First-principles data

- intermetallic CaY3Pt2 (Pmc21): DFT-r2SCAN Y 4d orbital occupancy per atom 2.1, DOS-weighted average of E − EF over occupied Y 4d states -1.93 eV, Pt 5d orbital occupancy per atom 9.0, DOS-weighted average of E − EF over occupied Pt 5d states -3.43 eV